Computed values

Formula; Symmetry; Functional; Result; experiment
Co2NiNb2O8; C2/c; PBE+U; maximum local spin moment 2.700 μ_B; -
copper thiochromite (CuCr₂S₄); P2/m, No. 10; DFT (PBE); net magnetic moment μ 0.72 μ_B/atom; CuCr2S4 (spinel, Fd-3m): saturation moment per atom 0.654 μB (4 K)
BaCaHf₂O₆; I4mm, No. 107; DFT (r2SCAN); conduction-band effective mass 0.61 m_e; -
CoSiTi; P6̄2m, No. 189; PET-OMat-S (machine-learned potential); V/N 13.0 Å³ per atom; -